* La₄IrRh₃Au₂ in Cm, monoclinic, +2.25% [100] uniaxial strain, lateral dimensions fixed: r2SCAN DOS within ~0.2 eV of EF 0.638 states/eV per atom, elastic strain energy 3.712 meV per atom, axial stress under uniaxial loading (tensile positive) 2.304 GPa
* W₄Cr₉ in R-3m, rhombohedral: HSE06 V/N 12.7 Å³ per atom
* ZrSe3 in P21/m, +1% biaxial strain in the (001) plane: r²SCAN+D3(BJ) strong optical absorption onset E_onset at 10 μm⁻¹ 1.778 eV, optical reflectance for 589 nm light 31.37 %, refractive index at a wavelength of 589 nm 3.430, extinction coefficient at 589 nm 0.606, refractive index at a wavelength of 193 nm 1.589, extinction coefficient at 193 nm 2.182
* Na2AlH5 in P4/mmm, +3.6% biaxial strain in the (110) plane: LDA strong optical absorption onset E_onset at 10 μm⁻¹ 4.484 eV, optical reflectance for 589 nm light 10.72 %, refractive index at a wavelength of 589 nm 1.974, extinction coefficient at 589 nm 0.003, refractive index at a wavelength of 193 nm 2.169, extinction coefficient at 193 nm 1.814